DFT results

Within SCAN+rVV10, a sheet of Mn2GeI6 [P-31m] (1 layer thick) (remark: not the ground state) is found to have a net magnetic moment μ of 1.11 Bohr magnetons per atom.